ωB97X-D3(BJ) predicts that gaseous CHF2Br⁻ (doublet, in loosely held pieces, anion of: bromodifluoromethane) has a per-atom F Hirshfeld spin population of 0.11 and an unpaired spin population on bromine from Hirshfeld analysis of 0.01. ωB97X-D3(BJ) predicts that gaseous WOF4(NHMe2)⁺ (doublet, in loosely held pieces, cation of: (dimethylamine)tetrafluorooxotungsten) has a per-atom F Hirshfeld spin population of 0.00. ωB97X-D3(BJ) predicts that gaseous NbF3Cl2⁺ (doublet, cation of: dichlorotrifluoroniobium) has a per-atom F Hirshfeld spin population of 0.00, a lowest Hirshfeld atomic spin density among the Cl atoms of 0.48 and a highest Cl Hirshfeld spin population of 0.52. ωB97X-D3(BJ) predicts that gaseous WF3Cl3⁺ (doublet, cation of: trichlorotrifluorotungsten) has a per-atom F Hirshfeld spin population of 0.00, a lowest Hirshfeld atomic spin density among the Cl atoms of 0.00 and a highest Cl Hirshfeld spin population of 0.57. ωB97X-D3(BJ) predicts that gaseous HfMeF3⁻ (doublet, anion of: trifluoro(methyl)hafnium) has a per-atom F Hirshfeld spin population of 0.02. ωB97X-D3(BJ) predicts that gaseous SiHF2I⁺ (doublet, cation of: difluoroiodosilane) has a per-atom F Hirshfeld spin population of 0.01 and an unpaired spin population on iodine from Hirshfeld analysis of 0.96.